First-principles data

DFT-LDA gives a Ni2TlS2(101) slab (I4/mmm) (3.6 Å thick film) a work function of 4.74 eV.

GGA-PBE predicts that a titanium-on-scandium substitution (Ti_Sc) in ScZnSi (P-6m2) (Ti doping level: 8.33%) has a lattice constant a of 4.180 Å, a lattice constant c of 3.240 Å, a mean distance from the doped site to its 12 nearest neighbours of 2.878 Å and a change in volume per atom of -1.339 %.

LDA (VWN) predicts that Cu3Au-type MnPt3 has a magnetic moment of 1.04 μB/atom. When it is measured, the saturation moment per atom is 1.01 μB (Cu3Au type, 0 K, ordered state).

GGA-PBE gives a CoNiSi4(100) slab (C2/m) (18.6 Å thick film) a work function of 4.91 eV.

DFT-LDA gives an ultrathin sheet of Sb4Se5S an ionization potential of 5.28 eV.

GGA-PBEsol gives a neutral cadmium vacancy defect (Vac_Cd) in MgCdF4 (Cmmm) (+1.5% biaxial strain in the (010) plane ({110} in the parent tetragonal cell), 24-atom supercell, referenced to the pure elements) (remark: doubtful) a formation energy of 8.00 eV.

PW91 gives a CoP2(010) slab (P21/c) (5.5 Å thick film) (remark: doubtful: it includes the strain energy of another functional's geometry) a surface energy of 1.58 J/m2.

r2SCAN+rVV10 predicts that the (110) surface of monteponite (CdO) (6.6 Å thick film) has a density of states within about 0.2 eV of the Fermi level of 0.150 states/eV per atom.

rev-vdW-DF2 predicts that the (10-10) surface of SnGe (P-3m1) (7.4 Å film, hydrogen-capped) has a work function of 4.03 eV.

HSE gives Ge2SeS (Pmc21) (remark: doubtful: it includes the strain energy of another functional's geometry) an energy of mixing from GeSe and GeS in the Pnma structure of 7.524 meV/atom.

r²SCAN gives an α-Sr2VO4(001) slab (12.6 Å thick film) (remark: doubtful: it includes the strain energy of another functional's geometry) a surface energy of 0.73 J/m2.

PET-OMAD-S (machine-learned potential) predicts that WTiSi2 (P-6m2) has an elastic constant C44 of 169.5 GPa, a Poisson's ratio (Hill average) of 0.318, a longitudinal speed of sound in a polycrystal of 5.762 km/s, a transverse speed of sound in a polycrystal of 2.979 km/s and an elastic Debye temperature of 406.1 K.

PBEsol+D3(BJ) predicts that an ultrathin sheet of BiSbTe3 (R3m) (number of layers: 1) has an electron affinity of 4.39 eV.

PET-OMAD-S (machine-learned potential) gives a neutral nitrogen vacancy defect (Vac_N) in TiN (I4/mmm) (+0.75% biaxial (001) strain, 54-atom supercell, Ti-rich conditions) a formation energy of -1.15 eV.

SevenNet-l3i5 (machine-learned potential) gives a neutral titanium vacancy defect (Vac_Ti) in TiTaSi4 (F222) (48 atoms per supercell, pure elements as reference) a formation energy of 3.34 eV.

GGA-PBE gives CoAg (P4/mmm) a density of states within about 0.4 eV of the Fermi level of 1.243 states/eV per atom, a spin polarisation near the Fermi level of -75.65 % and a largest spin moment on one atom of 1.869 μB.